Q: What does RPBE give for the (11-20) surface of YAlO3 (R-3c) (8.0 Å film)?
A: The IP is 6.13 eV.

Q: What does WC give for the (10-11) surface of Ba2P (R-3m) (11.7 Å film)?
A: The near-Fermi-level density of states (DOS, window half-width ≈ 0.2 eV) is 0.462 states/eV per atom.